Task: estimate the r²SCAN result for Al4ZrSc (F-43m).
Answer: electric field gradient Vzz at Sc 0.00 ×10²¹ V/m², electric field gradient Vzz at Zr 0.00 ×10²¹ V/m², electric field gradient Vzz at Al 0.67 ×10²¹ V/m², asymmetry parameter of the electric field gradient at Al 0.00, Al NQCC (absolute value) 2.37 MHz and highest nuclear quadrupole resonance frequency of aluminum 0.710 MHz

Q: What does r²SCAN give for SnHfAg2 (P4/mmm)?
A: The electric field gradient Vzz at Sn is 27.7 ×10²¹ V/m² and the asymmetry parameter of the electric field gradient at Sn is 0.00.